According to r2SCAN+rVV10, amorphous Al45.5O27.3N27.3 (remark: a learned potential made the glass) has a Cahill-Pohl minimum thermal conductivity at room temperature of 1.5 W/m-K, a high-T Cahill-Watson-Pohl minimum thermal conductivity of 2.2 W/m-K, a longitudinal wave velocity of 9.11 km/s and a transverse sound velocity vt of 5.08 km/s.
At the r2SCAN+rVV10 level, amorphous hafnium aluminum zirconium oxide (Hf0.67Al0.27Zr0.06O1.865) (remark: a learned potential made the glass) shows a Cahill-Pohl minimum thermal conductivity at room temperature of 1.0 W/m-K, a high-T Cahill-Watson-Pohl minimum thermal conductivity of 1.1 W/m-K, a longitudinal wave velocity of 5.14 km/s and a transverse sound velocity vt of 2.68 km/s.
According to r2SCAN+rVV10, amorphous hafnium tantalum silicon oxide (Hf0.62Ta0.22Si0.16O2.11) (remark: a learned potential made the glass) has a Cahill-Pohl minimum thermal conductivity at room temperature of 0.87 W/m-K, a high-T Cahill-Watson-Pohl minimum thermal conductivity of 0.96 W/m-K, a longitudinal wave velocity of 4.55 km/s and a transverse sound velocity vt of 2.38 km/s.
At the r2SCAN+rVV10 level, amorphous Ti67Ge33 oxide (remark: a learned potential made the glass) shows a Cahill-Pohl minimum thermal conductivity at room temperature of 0.98 W/m-K, a high-T Cahill-Watson-Pohl minimum thermal conductivity of 1.1 W/m-K, a longitudinal wave velocity of 5.20 km/s and a transverse sound velocity vt of 2.80 km/s.
At the r2SCAN+rVV10 level, amorphous C:H (43 at.% H, density 1.825 g/cm³) (remark: a learned potential made the glass) shows a Cahill-Pohl minimum thermal conductivity at room temperature of 1.9 W/m-K, a high-T Cahill-Watson-Pohl minimum thermal conductivity of 3.1 W/m-K, a longitudinal wave velocity of 9.53 km/s and a transverse sound velocity vt of 5.16 km/s.
At the r2SCAN+rVV10 level, amorphous indium germanium gallium oxide (In0.53Ge0.28Ga0.19O1.64) (remark: a learned potential made the glass) shows a Cahill-Pohl minimum thermal conductivity at room temperature of 0.91 W/m-K, a high-T Cahill-Watson-Pohl minimum thermal conductivity of 1.0 W/m-K, a longitudinal wave velocity of 4.98 km/s and a transverse sound velocity vt of 2.52 km/s.
At the r2SCAN+rVV10 level, amorphous Al-Zr-O (cation ratio Al:Zr = 80:20) (remark: a learned potential made the glass) shows a Cahill-Pohl minimum thermal conductivity at room temperature of 1.3 W/m-K, a high-T Cahill-Watson-Pohl minimum thermal conductivity of 1.7 W/m-K, a longitudinal wave velocity of 7.27 km/s and a transverse sound velocity vt of 3.89 km/s.
At the r2SCAN+rVV10 level, amorphous zirconium aluminum tantalum oxide (Zr0.53Al0.36Ta0.11O1.875) (remark: a learned potential made the glass) shows a Cahill-Pohl minimum thermal conductivity at room temperature of 1.1 W/m-K, a high-T Cahill-Watson-Pohl minimum thermal conductivity of 1.3 W/m-K, a longitudinal wave velocity of 5.96 km/s and a transverse sound velocity vt of 3.19 km/s.
At the r2SCAN+rVV10 level, amorphous indium aluminum tungsten zinc oxide (In0.54Al0.25W0.12Zn0.09O1.635) (remark: a learned potential made the glass) shows a Cahill-Pohl minimum thermal conductivity at room temperature of 0.90 W/m-K, a high-T Cahill-Watson-Pohl minimum thermal conductivity of 1.0 W/m-K, a longitudinal wave velocity of 4.85 km/s and a transverse sound velocity vt of 2.47 km/s.
At the r2SCAN+rVV10 level, amorphous S-Si (42 at.% Si, balance S) (remark: a learned potential made the glass; its conductivities tend to be high) shows a Cahill-Pohl minimum thermal conductivity at room temperature of 0.46 W/m-K, a high-T Cahill-Watson-Pohl minimum thermal conductivity of 0.48 W/m-K, a longitudinal wave velocity of 3.67 km/s and a transverse sound velocity vt of 2.13 km/s.
According to r2SCAN+rVV10, amorphous Sn-Al-O (cation ratio Sn:Al = 78:22) (remark: a learned potential made the glass) has a Cahill-Pohl minimum thermal conductivity at room temperature of 1.0 W/m-K, a high-T Cahill-Watson-Pohl minimum thermal conductivity of 1.2 W/m-K, a longitudinal wave velocity of 5.48 km/s and a transverse sound velocity vt of 2.84 km/s.
According to r2SCAN+rVV10, amorphous hafnium tantalum barium oxide (Hf0.61Ta0.31Ba0.08O2.075) (remark: a learned potential made the glass) has a Cahill-Pohl minimum thermal conductivity at room temperature of 0.85 W/m-K, a high-T Cahill-Watson-Pohl minimum thermal conductivity of 0.93 W/m-K, a longitudinal wave velocity of 4.48 km/s and a transverse sound velocity vt of 2.37 km/s.
According to r2SCAN+rVV10, amorphous silicon aluminum boron oxide (Si0.58Al0.33B0.09O1.79) (remark: a learned potential made the glass) has a Cahill-Pohl minimum thermal conductivity at room temperature of 1.1 W/m-K, a high-T Cahill-Watson-Pohl minimum thermal conductivity of 1.3 W/m-K, a longitudinal wave velocity of 6.19 km/s and a transverse sound velocity vt of 3.65 km/s.
At the r2SCAN+rVV10 level, amorphous SiN0.22 (density 2.577 g/cm³) (remark: a learned potential made the glass) shows a Cahill-Pohl minimum thermal conductivity at room temperature of 1.2 W/m-K, a high-T Cahill-Watson-Pohl minimum thermal conductivity of 1.5 W/m-K, a longitudinal wave velocity of 8.28 km/s and a transverse sound velocity vt of 4.71 km/s.
At the r2SCAN+rVV10 level, amorphous Ga-Se-S-Sb (29 at.% Se, 24 at.% S and 18 at.% Sb, balance Ga) (remark: a learned potential made the glass; its conductivities tend to be high) shows a Cahill-Pohl minimum thermal conductivity at room temperature of 0.41 W/m-K, a high-T Cahill-Watson-Pohl minimum thermal conductivity of 0.42 W/m-K, a longitudinal wave velocity of 3.18 km/s and a transverse sound velocity vt of 1.77 km/s.
At the r2SCAN+rVV10 level, amorphous Ge43Se36Te21 (remark: a learned potential made the glass; its conductivities tend to be high) shows a Cahill-Pohl minimum thermal conductivity at room temperature of 0.30 W/m-K, a high-T Cahill-Watson-Pohl minimum thermal conductivity of 0.31 W/m-K, a longitudinal wave velocity of 2.49 km/s and a transverse sound velocity vt of 1.37 km/s.